First-principles data

Crystal	Case	Method	Remark	Result
a free-standing (001) film of 6 cation layers cut from polar orthorhombic (Pca21) HfO2	polar axis c, with 1 × (O replaced by N on the positive face and H⁺ added on the negative face) per 26 Å² cell	r2SCAN+rVV10	not checked against measurements	mean bond length of O bound to 2 cations (at the polarization's negative face) 2.00 Å; mean Bader charge of O bound to 2 cations (at the polarization's negative face) -1.25 e; mean bond length of O bound to 3 cations (at the polarization's negative face) 2.16 Å; mean Bader charge of O bound to 3 cations (at the polarization's negative face) -1.35 e; mean bond length of OH bound to 2 cations (at the polarization's negative face) 2.16 Å; mean Bader charge of OH bound to 2 cations (at the polarization's negative face) -0.68 e
vacuum-separated Hf0.5Zr0.5O2 (100) slab containing 6 cation planes and constructed from the non-centrosymmetric orthorhombic structure (space group Pca2_1)	in-plane cell relaxed, areas from the as-cut cell, no adsorbates, polar axis along [001], Hf and Zr on alternating planes, faces identified by the as-cut polarization	r2SCAN+rVV10	not checked against measurements; the film left that phase as it relaxed, and what it became depends on the search	mean bond length of O bound to 2 cations (at the polarization's positive face) 1.98 Å; mean Bader charge of O bound to 2 cations (at the polarization's positive face) -1.24 e; mean bond length of O bound to 4 cations (at the polarization's positive face) 2.21 Å; mean Bader charge of O bound to 4 cations (at the polarization's positive face) -1.37 e
vacuum-separated ZrO2 (110) slab containing 8 cation planes and constructed from the tetragonal structure (space group P42/nmc)	orientation given in the axes of a 3.6 × 3.6 × 5.2 Å cell, both faces clean	r2SCAN+rVV10	not checked against measurements; it may have no barrier to the lower form; only metastable	mean bond length of O bound to 2 cations (at the surface) 2.04 Å; mean Bader charge of O bound to 2 cations (at the surface) -1.27 e; mean bond length of O bound to 4 cations (at the surface) 2.26 Å; mean Bader charge of O bound to 4 cations (at the surface) -1.35 e